HSE06 on r2SCAN geometries predicts that the 4H polytype of SiC (P6₃mc) with vanadium substituted for 6.25% of its silicon atoms (3.0×10²¹ dopants per cm³) (periodic array of neutral dopants, site beside 4 C (quasi-cubic), at the undoped r2SCAN lattice, no spin-orbit coupling) (remark: not checked against measurements) has a magnetic moment per dopant atom of 1 μ_B, an on-site magnetic moment of vanadium of 1.04 μ_B and a magnetic moment on the neighbours of V of -0.15 μ_B.

LAK on r2SCAN geometries gives SiGe (F-43m) with Cd replacing 1.56% of the Ge atoms (3.7×10²⁰ cm⁻³) (ordered alloy, periodic array of neutral dopants, at the undoped r2SCAN lattice, no spin-orbit coupling) (remark: not checked against measurements; its carriers are neither clearly free nor bound) a magnetic moment per dopant atom of 1.36 μ_B, an on-site magnetic moment of cadmium of 0.13 μ_B and a magnetic moment on the neighbours of Cd of 0.24 μ_B.

DFT-r2SCAN predicts that α-Ga2O3 (R-3c) with Ta on 3.12% of the Ga sites (1.3×10²¹ cm⁻³) (periodic array of neutral dopants, at the undoped r2SCAN lattice, site symmetry 1, no spin-orbit coupling) (remark: not checked against measurements; another form is close in energy, and other methods may prefer it) has a magnetic moment per dopant atom of 1.01 μ_B, an on-site magnetic moment of tantalum of 0.73 μ_B and a magnetic moment on the neighbours of Ta of 0.03 μ_B.